Simulation summary

Calculations on neutral indium on the iridium site (In_Ir) in InIrO4 (space group P2/c) (24-atom cell) with HSE (remark: doubtful: a missing or small moment may come from starting with too little spin, or none) yield a density of states within about 0.4 eV of the Fermi energy of 0.233 states/eV per atom.